Simulation summary

Task: estimate the DFT-PBEsol result for SrPdPt2O6 (Cmmm).
Answer: arithmetic mean of the Voigt and Reuss shear moduli 57.69 GPa, modulus of elasticity (Hill average) 157.4 GPa, VRH Poisson's ratio 0.364, longitudinal acoustic velocity (polycrystalline average) 5.401 km/s, aggregate shear-wave velocity V_S 2.496 km/s and Debye temperature (elastic) 363.6 K

Task: estimate the DFT-r2SCAN result for Sr2SiGeH12 (R-3m) (remark: doubtful).
Answer: direction-averaged hole mass m_h (harmonic mean) 0.773 m₀

Task: estimate the DFT-HSE06 result for CdHfSiO5 (C2/c).
Answer: V/N 13 Å³ per atom

Q: What does DFT-PBEsol give for ErZrBi intermetallic (P4/nmm) (at a pressure of 3 GPa) (remark: doubtful: the cells may be in different spin or electronic states, so their differences needn't come from the stated change)?
A: The density of electronic states g(E) within roughly 0.2 eV on either side of the Fermi level is 3.304 states/eV per atom, the spin polarisation near the Fermi level is -80.26 % and the largest on-site spin moment is 2.423 μ_B.

Task: estimate the PET-MAD-S 1.6 (machine-learned potential) result for anti-Ruddlesden–Popper Ca4As2O (I4/mmm) ((100) biaxial strain, ε = +0.75%).
Answer: V/N 23 Å³ per atom

Q: What does r2SCAN+D3(BJ) give for rhombohedral P ((0001) biaxial strain, ε = -3%)?
A: The R(589 nm) is 58.72 %, the n at 589 nm is 4.611, the extinction coefficient k at 589 nm is 3.632, the n at 193 nm is 1.495 and the extinction coefficient k at 193 nm is 3.309.
When unstrained P (yellow, I-43m) is measured, the refractive index is 2.1442 (at 589 nm, 298 K).

Q: What does DFT-PBEsol give for Ru2PdNi3GeSi2 (Amm2) (Amm2 order with 33% unlike pairs)?
A: The density of electronic states g(E) within roughly 0.4 eV on either side of the Fermi level is 0.549 states/eV per atom and the E_rel (reference: Amm2 ordering, 67% unlike pairs) is -15.73 meV per atom.

Q: What does LDA+SOC give for SbInPAs (R3m) (at 1 GPa)?
A: The density of electronic states g(E) within roughly 0.2 eV on either side of the Fermi level is 0.199 states/eV per atom and the mean Fermi speed is 4.557 10⁵ m/s.